First-principles data

Within r²SCAN, cubic KO3Ru [Pm-3m] is found to have a ρ_calc of 5.375 g/cm3, an average nearest-neighbor distance ⟨d_NN⟩ of 2.097 Å, a lattice parameter a of 3.874 Å and an avg. NN distance at the K site (3 neighbors) of 2.739 Å.
tetragonal CuOsSc2 [P4/mmm] was studied in r²SCAN, where its ρ_calc equals 8.475 g/cm3, its average nearest-neighbor distance ⟨d_NN⟩ equals 2.776 Å, its lattice parameter a equals 3.234 Å, its lattice parameter c equals 6.439 Å and its avg. NN distance at the Cu site (14 neighbors) equals 3.006 Å.